Simulation summary

PrAlO3 [Pm-3m]
functional: DFT (r2SCAN)
ΔEf: -3.54 eV per atom

orthorhombic Ga2Zn2Ni3Co2Ge2 [Immm]
functional: DFT (r2SCAN)
ΔEf: -0.16 eV per atom

monoclinic AcI3 [P2_1/m]
functional: r2SCAN+rVV10
ΔEf: -1.80 eV per atom

rhombohedral Sn3Ir5Ru3Ta8Li3Ge5 [R3m]
functional: DFT (r2SCAN)
ΔEf: -0.55 eV per atom

SnGeF6 [P312]
functional: r2SCAN+rVV10
ΔEf: -2.48 eV per atom

GdSc3S6 [P21/m]
functional: DFT (r2SCAN)
ΔEf: -2.22 eV per atom

Sn2Se3 [C2/m]
functional: r2SCAN+rVV10
ΔEf: -0.41 eV per atom

monoclinic AcAsS [P2_1/m]
functional: r2SCAN+rVV10
ΔEf: -1.91 eV per atom

cubic Au3Y3Sb4 [I-43d]
functional: DFT (r2SCAN)
ΔEf: -0.93 eV per atom

triclinic ZrUY2N5H [P1]
functional: DFT (r2SCAN)
ΔEf: -1.55 eV per atom

monoclinic Sc2S3 [C2/m]
functional: r2SCAN+D4
ΔEf: -2.17 eV per atom
experimental value: Sc2S3 (Fddd): formation enthalpy = -1171.5 kJ/mol (298 K)

Ir10BeZn9 [Cm]
functional: DFT (r2SCAN)
ΔEf: -0.24 eV per atom

cubic TiScC [F-43m]
functional: DFT (r2SCAN)
ΔEf: -0.61 eV per atom

orthorhombic Pt4IrCo4 [Cmcm]
functional: DFT (r2SCAN)
ΔEf: -0.06 eV per atom

tetragonal Pt7Te [I4/mmm]
functional: r2SCAN+rVV10
ΔEf: 0.10 eV per atom

RbLi2Sc3O6 [R3m]
functional: r2SCAN+rVV10
ΔEf: -3.15 eV per atom

cubic In4CdMgSe4S4 [F-43m]
functional: r2SCAN+rVV10
ΔEf: -0.86 eV per atom

trigonal Ac2O2S [P-3m1]
functional: r2SCAN+rVV10
ΔEf: -3.45 eV per atom

monoclinic InK3Sb2 [P2_1/c]
functional: r2SCAN+rVV10
ΔEf: -0.57 eV per atom

WSeS [P63mc]
functional: HSE06+D3
ΔEf: -0.77 eV per atom

orthorhombic ZrCa6O8 [Cmc2_1]
functional: DFT (r2SCAN)
ΔEf: -3.28 eV per atom

monoclinic AlGaSe3 [C2/m]
functional: rev-vdW-DF2
ΔEf: -0.67 eV per atom

Zn2SeS [I-42d]
functional: DFT (r2SCAN)
ΔEf: -0.91 eV per atom

Re4TcC3 [P63/mmc]
functional: DFT (r2SCAN)
ΔEf: -0.04 eV per atom